First-principles data

## Na2SiN2 (space group Ibam)
r²SCAN results
principal EFG component Vzz at the Na site: 1.92 ×10²¹ V/m²
quadrupole asymmetry parameter for sodium: 0.96
magnitude of e²qQ/h at the Na site: 4.84 MHz
position of the highest-frequency peak in the sodium NQR spectrum: 2.77 MHz
principal EFG component Vzz at the Si site: -1.90 ×10²¹ V/m²
quadrupole asymmetry parameter for silicon: 0.78

## Nb₃GeB (space group Cmcm)
r²SCAN results
principal EFG component Vzz at the Ge site: 1.63 ×10²¹ V/m²
quadrupole asymmetry parameter for germanium: 0.24
magnitude of e²qQ/h at the Ge site: 7.73 MHz
position of the highest-frequency peak in the germanium NQR spectrum: 1.28 MHz
principal EFG component Vzz at the B site: -0.25 ×10²¹ V/m²
quadrupole asymmetry parameter for boron: 0.41